At the r2SCAN level, orthorhombic As2Ge2Ti5 (Cmce, #64) shows a zz component of the Ge electric-field-gradient tensor in its principal axis system of 6.67 ×10²¹ V/m², a germanium electric field gradient (EFG) asymmetry parameter of 0.21, a Ge NQCC (absolute value) of 31.6 MHz, a highest NQR transition frequency for Ge of 5.25 MHz, a zz component of the As electric-field-gradient tensor in its principal axis system of 4.78 ×10²¹ V/m² and an arsenic electric field gradient (EFG) asymmetry parameter of 0.70.

At the r2SCAN+rVV10 level, orthorhombic AgBaLuSSe2 (Cmcm, #63) shows a volume of 24.9 Å^3/atom.

According to r2SCAN, orthorhombic Nd2Se5Zr (Pnma, #62) has a hole mass parallel to the c-axis of 0.36 mₑ, a hole mass along the b-axis of 0.61 mₑ and a mh* along a of 0.88 mₑ.

At the r2SCAN level, Hf3Co2Zn3 (P-62m) shows a bulk modulus K of 127 GPa.